Calculated properties

Si$_3$Sn (No. 115), -3% biaxial strain in the (001) plane by PET-OMat-S (machine-learned potential) => strain energy 16.03 meV atom⁻¹, mean in-plane normal stress in the tension-positive convention -3.785 GPa
L12 CuPt3 (Pm-3m), +2.4% shear strain between [110] and [001] by MEAM (force field) => strain energy 1.836 meV atom⁻¹, shear stress σ$_s$ 1.706 GPa